First-principles data

[r²SCAN+rVV10] red mercuric iodide: ΔHf = -0.33 eV atom⁻¹ [lab value: formation enthalpy -105.4 kJ/mol (tetragonal, 298 K)]
[r²SCAN+rVV10] 1T-cobalt ditelluride: ΔHf = -0.17 eV atom⁻¹ [lab value: CoTe2 (Pnnm): formation enthalpy -19.5 kcal/mol, or -0.282 eV/atom (measured at 603-723 K, corrected to 298 K with estimated heat capacity change, emf cell)]
[DFT-r2SCAN] Al8C3N4 (space group R-3m): ΔHf = -0.86 eV atom⁻¹
[DFT-r2SCAN] BeSiP2 (space group I-42d): ΔHf = -0.45 eV atom⁻¹
[DFT-r2SCAN] MgScRhO4 (space group Imma): ΔHf = -2.54 eV atom⁻¹
[DFT-r2SCAN] Th2B2C3 (space group Pnnm): ΔHf = -0.54 eV atom⁻¹
[r²SCAN+U] Fe2(SeO3)3 (ferric selenite) (space group P6_3/m): ΔHf = -1.18 eV atom⁻¹ [lab value: Fe2(SeO3)3 (phase not stated): formation enthalpy -1706.2 kJ/mol, or -1.2631 eV/atom (298 K)]
[DFT-r2SCAN] Sr2Pb2GdCu3O8 (space group P4/mmm): ΔHf = -1.90 eV atom⁻¹
[r²SCAN+rVV10] MgZn2Te3 (space group Cc): ΔHf = -0.68 eV atom⁻¹
[DFT-r2SCAN] Sm2Ti2O5S2 (space group I4/mmm): ΔHf = -3.19 eV atom⁻¹
[r²SCAN+rVV10] NbBr4 (space group C2/m): ΔHf = -1.06 eV atom⁻¹
[DFT-r2SCAN] ZrPN3 (space group C2/c): ΔHf = -1.20 eV atom⁻¹
[DFT-r2SCAN] ordered Hf0.25Zr0.75C (space group Pm-3m): ΔHf = -1.02 eV atom⁻¹
[DFT-r2SCAN] YF3 (yttrium fluoride) (space group Pm-3m): ΔHf = -4.38 eV atom⁻¹ [lab value: YF3 (Pnma): formation enthalpy -1720.8 kJ/mol]
[r²SCAN+U] Na2CrH2F8 (space group C2/m): ΔHf = -2.54 eV atom⁻¹
[DFT-r2SCAN] Cu3POSe3 (space group Cm): ΔHf = -0.41 eV atom⁻¹